Computed values

Q: What does DFT-PBE give for Ga2PAs [Cm, #8]?
A: The average of the 4 shortest interatomic distances from the Ga site is 2.435 Å.

Task: estimate the DFT-PBEsol result for GaAl2N3 [Cm, #8].
Answer: average of the 4 shortest interatomic distances from the Ga site 1.939 Å

Q: What does DFT (r2SCAN) give for InGa5N6 [Cm]?
A: The average of the 4 shortest interatomic distances from the Ga site is 1.965 Å.

Task: estimate the DFT-PBEsol result for Ga6AsSb5 [Pm, #6].
Answer: average of the 4 shortest interatomic distances from the Ga site 2.617 Å

Task: estimate the DFT (r2SCAN) result for Ga3As2Sb [Cm, #8].
Answer: average of the 4 shortest interatomic distances from the Ga site 2.524 Å

Task: estimate the PBE+D3(BJ) result for Ga3Se2S [Cm, #8].
Answer: average of the 4 shortest interatomic distances from the Ga site 2.435 Å

Task: estimate the DFT-PBE result for Ca2GaVO6 [P2_1/c, #14].
Answer: average of the 4 shortest interatomic distances from the Ga site 1.953 Å

Q: What does PBE+D3(BJ) give for GaNbP2I2 [P2/m]?
A: The average of the 4 shortest interatomic distances from the Ga site is 2.413 Å.

Task: estimate the DFT-PBEsol result for In4GaAs2Sb3 [Cm, #8].
Answer: average of the 4 shortest interatomic distances from the Ga site 2.616 Å

Task: estimate the DFT-PBEsol result for In2Ga2P3As [Pm, #6].
Answer: average of the 4 shortest interatomic distances from the Ga site 2.425 Å

Q: What does DFT (r2SCAN) give for Mg3Zn3Ga4N8 [C2, #5]?
A: The average of the 4 shortest interatomic distances from the Ga site is 1.978 Å.

Q: What does DFT-PBEsol give for Sc3YGa2N6 [Cm, #8]?
A: The average of the 4 shortest interatomic distances from the Ga site is 2.004 Å.